Task: estimate the HSE06 hybrid DFT result for Li3NbO4 (P2/c).
Answer: a-axis length 5.107 angstrom, cell parameter along the b axis 6.010 angstrom, c 5.095 angstrom, density 3.984 g/cc, mean distance to the closest neighbouring atom 1.980 angstrom and cell angle beta (conventional cell) 108.7 °

Task: estimate the r2SCAN meta-GGA result for tetragonal MoZrTi2O8 (P422, no. 89) (1.5 GPa).
Answer: a-axis length 4.994 angstrom, c 4.873 angstrom, density 5.615 g/cc, mean distance to the closest neighbouring atom 1.934 angstrom, shortest center-to-vertex distance in the O coordination polyhedron 1.889 angstrom and maximum distance from O to its first-shell neighbors 1.889 angstrom

Q: What does r2SCAN meta-GGA give for MgZn4Se2Te3 (R3m) (+2% uniaxial strain along [11-20])?
A: The a-axis length is 4.233 angstrom, the c is 52.09 angstrom, the density is 5.025 g/cc, the mean distance to the closest neighbouring atom is 2.558 angstrom, the shortest center-to-vertex distance in the Se coordination polyhedron is 2.454 angstrom and the maximum distance from Se to its first-shell neighbors is 2.568 angstrom.

Q: What does r2SCAN meta-GGA give for monoclinic Al5GaPAs2Sb3 (Cm, no. 8)?
A: The a-axis length is 13.81 angstrom, the cell parameter along the b axis is 4.164 angstrom, the c is 11.78 angstrom, the density is 4.067 g/cc, the mean distance to the closest neighbouring atom is 2.483 angstrom and the cell angle beta (conventional cell) is 115.2 °.

Task: estimate the rVV10 result for monoclinic C6H9N3S2 (P2_1, no. 4) (biaxial ε∥ = -1.5%, (001) plane).
Answer: a-axis length 5.968 angstrom, cell parameter along the b axis 7.301 angstrom, c 10.30 angstrom, density 1.386 g/cc, mean distance to the closest neighbouring atom 1.186 angstrom and shortest center-to-vertex distance in the C coordination polyhedron 1.084 angstrom

Task: estimate the r2SCAN meta-GGA result for SnGe3O8 (C2/m) (+2% uniaxial strain along [100]).
Answer: a-axis length 9.135 angstrom, cell parameter along the b axis 5.921 angstrom, c 4.471 angstrom, density 6.381 g/cc, mean distance to the closest neighbouring atom 1.903 angstrom and shortest center-to-vertex distance in the Ge coordination polyhedron 1.877 angstrom

Task: estimate the r2SCAN meta-GGA result for tetragonal MgSc4Al5 (P4/mmm, no. 123).
Answer: a-axis length 3.190 angstrom, c 18.79 angstrom, density 2.944 g/cc, mean distance to the closest neighbouring atom 2.928 angstrom, shortest center-to-vertex distance in the Mg coordination polyhedron 2.882 angstrom and maximum distance from Mg to its first-shell neighbors 3.190 angstrom

Q: What does DFT (PBEsol) give for monoclinic FrNa2LiCu2P2 (C2/m, no. 12)?
A: The a-axis length is 9.099 angstrom, the cell parameter along the b axis is 5.248 angstrom, the c is 8.293 angstrom, the density is 4.109 g/cc, the mean distance to the closest neighbouring atom is 2.628 angstrom and the cell angle beta (conventional cell) is 108.4 °.